{"compound": "amorphous SiOCN with 11 at.% H (Si40O40N18C10H14 model)", "system": "reaction Si-C + HCl → Si-Cl + H-C of one molecule with one Si-C bond, at one 1.98 Å bond picked for a low product, with the attacked Si bonded to 2 O, 1 N and 1 C, and the leaving C to 2 H and 2 Si at angles of 97°, 109° and 140° to the bond", "method": "PBE0-D3(BJ) on r2SCAN+rVV10 geometries", "remark": "the glass is a bond-switching model", "computed gap of the cell at Γ (before the molecule comes) [eV]": 6.46, "computed gap of the cell at Γ (with the molecule beside it, before it reacts) [eV]": 6.48, "computed gap of the cell at Γ (at the transition state) [eV]": 6.24, "computed gap of the cell at Γ (in the product) [eV]": 6.56}
{"compound": "InGaZnO4 (amorphous)", "system": "reaction Ga-O + NH3 → Ga-NH2 + H-O of one molecule with one Ga-O bond, for cleavage of one 1.85 Å bond chosen for its low final-state energy, with attack on Ga bound to 5 O and the leaving O bridging 1 Ga and 2 In at 97° and 150° to the cleaved bond", "method": "PBE0-D3(BJ) on r2SCAN+rVV10 geometries", "remark": "a learned potential made the glass", "computed gap of the cell at Γ (before the molecule comes) [eV]": 3.34, "computed gap of the cell at Γ (with the molecule beside it, before it reacts) [eV]": 3.39}
{"compound": "LaAlO3 (amorphous)", "system": "reaction Al-O + HF → Al-F + H-O of one molecule with one Al-O bond, one typical bond, r(Al–O) = 1.79 Å, CN(attacked Al) = 4 O, CN(leaving O) = 2 Al + 1 La, θ at O = 93°, 126° relative to the bond", "method": "PBE0-D3(BJ) on r2SCAN+rVV10 geometries", "remark": "a learned potential made the glass", "computed gap of the cell at Γ (before the molecule comes) [eV]": 6.00}
{"compound": "amorphous Ta3N5", "system": "reaction Ta-N + HBr → Ta-Br + H-N of one molecule with one Ta-N bond, at one 2.06 Å bond picked for a low transition state, with the attacked Ta bonded to 6 N, and the leaving N to 3 Ta at angles of 103° and 119° to the bond", "method": "r2SCAN+rVV10", "remark": "a learned potential made the glass", "computed gap of the cell at Γ (before the molecule comes) [eV]": 1.68}
{"compound": "amorphous Si52N56H16 (a model of Si-rich SiN:H at 13 at.% H concentration)", "system": "reaction Si-N + HBr → Si-Br + H-N of one molecule with one Si-N bond, one Si–N bond (1.78 Å) chosen for a low-lying TS, with 3 N and 1 Si around the attacked Si and 3 Si around the leaving N, whose other bonds lie at 103° and 113° to it", "method": "PBE0-D3(BJ) on r2SCAN+rVV10 geometries", "remark": "the glass is a bond-switching model; the attacked bond doesn't fully break", "computed gap of the cell at Γ (at the transition state) [eV]": 3.94, "computed gap of the cell at Γ (in the product) [eV]": 3.93}
{"compound": "La2O3 (amorphous)", "system": "reaction La-O + H2O → La-OH + H-O of one molecule with one La-O bond, one typical site with d(La–O) = 2.35 Å, CN(attacked La) = 6 O, CN(leaving O) = 4 La, ∠La–O–La = 92°, 100° and 159° to this bond", "method": "PBE0-D3(BJ) on r2SCAN+rVV10 geometries", "remark": "a learned potential made the glass", "computed gap of the cell at Γ (before the molecule comes) [eV]": 5.65}
{"compound": "La2Si2O7 (amorphous)", "system": "reaction Si-O + H2 → Si-H + H-O of one molecule with one Si-O bond, for one 1.63 Å Si–O bond chosen for a low-energy transition state, attacked Si bonded to 4 O, leaving O bonded to 1 Si and 2 La at 99° and 124° to that bond", "method": "PBE0-D3(BJ) on r2SCAN+rVV10 geometries", "remark": "a learned potential made the glass; the highest of 2 saddles; a higher saddle may lie on the way", "computed gap of the cell at Γ (at the transition state) [eV]": 5.51}
{"compound": "amorphous Hf2Si2O5N2", "system": "reaction Hf-N + H2 → Hf-H + H-N of one molecule with one Hf-N bond, at one 2.05 Å bond picked for a low transition state, with the attacked Hf bonded to 4 O and 1 N, and the leaving N to 1 Si and 2 Hf at angles of 99° and 122° to the bond", "method": "PBE0-D3(BJ) on r2SCAN+rVV10 geometries", "remark": "a learned potential made the glass; the attacked bond doesn't fully break", "computed gap of the cell at Γ (at the transition state) [eV]": 5.25, "computed gap of the cell at Γ (in the product) [eV]": 5.28}
{"compound": "HfSiO4 (amorphous)", "system": "reaction Hf-O + H2S → Hf-SH + H-O of one molecule with one Hf-O bond, one bond chosen for a low-lying TS, d(Hf–O) = 2.09 Å, ∠Hf–O–Hf = 97° and 151° from this bond, 6 O on the attacked Hf, 3 Hf on the leaving O", "method": "PBE0-D3(BJ) on r2SCAN+rVV10 geometries", "remark": "a learned potential made the glass; the attacked bond doesn't fully break", "computed gap of the cell at Γ (at the transition state) [eV]": 6.24, "computed gap of the cell at Γ (in the product) [eV]": 5.83}
{"compound": "Nb2O5 (amorphous)", "system": "reaction Nb-O + H2 → Nb-H + H-O of one molecule with one Nb-O bond, single typical site: bond length 1.86 Å, Nb under attack with 6 O neighbors, departing O with 2 Nb neighbors and a bond angle of 145°", "method": "PBE0-D3(BJ) on r2SCAN+rVV10 geometries", "remark": "a learned potential made the glass; reducing the cations instead may be far more favourable; the attacked bond doesn't fully break", "computed gap of the cell at Γ (at the transition state) [eV]": 4.79, "computed gap of the cell at Γ (in the product) [eV]": 4.59}
{"compound": "CaMgSi2O6 (amorphous)", "system": "reaction Ca-O + H2 → Ca-H + H-O of one molecule with one Ca-O bond, at one 2.24 Å bond picked for a low transition state, with the attacked Ca bonded to 5 O, and the leaving O to 1 Si, 1 Mg and 1 Ca at angles of 99° and 107° to the bond", "method": "r2SCAN+rVV10", "remark": "a learned potential made the glass; the attacked bond doesn't fully break", "computed gap of the cell at Γ (at the transition state) [eV]": 4.16, "computed gap of the cell at Γ (in the product) [eV]": 3.71}
{"compound": "Zr2Al2O7 (amorphous)", "system": "reaction Zr-O + NH3 → Zr-NH2 + H-O of one molecule with one Zr-O bond, for a single typical 2.17 Å bond, target Zr 7-fold coordinated by O, leaving O attached to 1 Al and 2 Zr at 97° and 107° to the bond", "method": "PBE0-D3(BJ) on r2SCAN+rVV10 geometries", "remark": "a learned potential made the glass", "computed gap of the cell at Γ (before the molecule comes) [eV]": 5.81, "computed gap of the cell at Γ (with the molecule beside it, before it reacts) [eV]": 6.06}